First-principles data

| Formula | Space group | Case | Functional | Remark | Result |
|---|---|---|---|---|---|
| ZrTi2Co2Si3 | Cmcm | - | MACE-MPA-0 (machine-learned potential) | - | modulus of rigidity (Hill average) 84.29 GPa; Young's modulus E in the Hill approximation 216.4 GPa; max. Γ phonon freq. (computed cell) 455.4 1/cm; mixing energy relative to Zr₃Co₂Si₃ and Ti₃Co₂Si₃ in the Cmcm structure 9.709 meV atom⁻¹; Hill-averaged Poisson ratio 0.284; polycrystalline longitudinal sound velocity 7.024 km s⁻¹ |
| (110)-oriented Ru₃B surface | Cmcm, no. 63 | 13.3 Å thick film | optB88-vdW | - | calculated E_gap 0.0 eV |
| ScInS₃ | Cmc2₁, no. 36 | 2D sheet, 2L | r2SCAN+rVV10 | - | ionization energy 6.7 eV |
| Sc3Cu | Pnma | (010) surface, 4.3 Å film | DFT-r2SCAN | - | work function 3.1 eV |
| B2 PdIn | - | manganese dopant on a palladium site (Mn_Pd), substituted fraction x = 1/16 | MS-B86bl | doubtful: it includes the strain energy of another functional's geometry | ΔE_sub 1.4 eV |
| (100)-oriented CoNi₃Cu₂ surface | Pmn2₁, no. 31 | 6.2 Å thick film | DFT-r2SCAN | - | DOS within ~0.2 eV of E_F 0.768 states/eV per atom; electron spin polarization in an energy window around E_F -66.21 %; highest spin moment of any atom 2.147 μ_B |
| AuAg12Sn3 | Amm2 | neutral Ag vacancy (site 2 of 7), 32-atom cell, from the pure elements | DFT-r2SCAN | - | defect formation enthalpy ΔH_f 0.4 eV |
| Hf₂ZrRhAu₂Al₃ | Amm2, no. 38 | scandium dopant on a zirconium site (Sc_Zr), substituted fraction x = 1/4 | r2SCAN+D3(BJ)-ATM | - | DOS within ~0.4 eV of E_F 0.495 states/eV per atom |
| Al₆NP₄As | Pm, no. 6 | neutral aluminum vacancy (V_Al) (site 4 of 6), 48-site supercell, all Δμ = 0 relative to the elemental phases | DFT-HSE06 | doubtful: it includes the strain energy of another functional's geometry | defect formation enthalpy ΔH_f 5.2 eV |
| (112̄0)-oriented Ca₂Zn₂SiGe surface | P6̄m2, no. 187 | 8.4 Å thick film | DFT-HSE06 | - | EA 3.1 eV |
| (010)-oriented AgSn₅ surface | Cmmm, no. 65 | 7.3 Å thick film | MS-B86bl | doubtful: it includes the strain energy of another functional's geometry | E_surf 0.3 J/m2 |
| IrPd2Sn4 | - | (10-11) film, about 11 Å thick (on the ordered crystal's own axes), with Ge for the outermost Sn | DFT-PBEsol | - | work function 4.6 eV |